At the r2SCAN level, LuSbSe (#139) shows an E_f of -1.3 eV per atom.

According to LDA, antiperovskite La3InO (#221) (+2.25% [110] uniaxial strain) has a D(E) averaged from about 0.2 eV below to about 0.2 eV above E_F of 0.665 states/eV per atom.

At the HSE06 level, Ag10PtAu (Fmmm) (-1.5% biaxial strain in the (100) plane) shows a D(E) averaged from about 0.4 eV below to about 0.4 eV above E_F of 0.226 states/eV per atom, an energy difference ΔE with respect to the unstrained lattice of 3.313 meV per atom and an average in-plane normal stress (+ tensile, − compressive) of -2.149 GPa.

According to rSCAN, HfAu5Al (P4/mmm) (on the lattice of HfPt5Al) has a D(E) averaged from about 0.2 eV below to about 0.2 eV above E_F of 0.531 states/eV per atom.